Computed values

crystal  case  theory  remark  log10 k_r (s⁻¹, ZPE-corrected, T = 125 °C)  log10 k_r (s⁻¹, ZPE-corrected, T = 400 °C)
N-vacancy defect near the interface of pseudomorphically strained Al0.25Ga0.75N on GaN(0001)  4.2 Å into the GaN from interface 1, the Ga face, (0001), of GaN against Al0.25Ga0.75N, total charge +1, reaction: the N vacancy + H2 → 2 H on its cations  HISS + transition-state theory with a kT/h prefactor  one path at one site in one model; not checked against measurements  -14.0  -2.8
near-interfacial In DB backed by one O and two P in the HfO2/InP(001) heterostructure (In-terminated substrate)  0.9 Å into the InP from interface 2, the lower cation-terminated (001) face of InP against HfO2, total charge +1, reaction: In-H → bare In + H in a nearby bond  HSE06 + transition-state theory with a kT/h prefactor  one path at one site in one model; an end point may not be fully relaxed; more than one step, with one saddle converged; the products have a lower arrangement; not checked against measurements  7.9  10.2